Simulation summary

Crystal	Symmetry	Method	Frequency of the lowest Γ-point optical mode (negative values denote imaginary frequencies) [cm^-1]
TaW2Mo	Immm	HSE	158.2